Calculated properties

Within r2SCAN on HSE06 geometries, vanadium (V, which isn't a vacancy) on Si's site next to a vacancy of C in 4H-SiC in P63mc (4H polytype, charge +1, spin 1, on the hexagonal site of C and the hexagonal site of Si, about C3v symmetry, nucleus: C with 4 Si at 1.86 to 1.91 Å, 3.48 Å from the atom with the most spin, mean of 6 alike) (remark: in a test radical the isotropic part was over 25% off the all-electron value) is found to have a ¹³C Fermi contact term a of 4.59 MHz and a dipolar part of the ¹³C hyperfine interaction, (A∥ − A<sub>iso</sub>)/2 of 1.54 MHz. Within r2SCAN on HSE06 geometries, a substitutional W dopant (W<sub>C</sub>) in diamond (C) (charge +1, spin 1/2, about D2d symmetry, nucleus: C with 4 C at 1.53 to 1.56 Å, 2.97 Å from the atom with the most spin, mean of 4 alike) (remark: in a test radical the isotropic part was over 25% off the all-electron value) is found to have a ¹³C Fermi contact term a of -2.22 MHz and a dipolar part of the ¹³C hyperfine interaction, (A∥ − A<sub>iso</sub>)/2 of 0.54 MHz.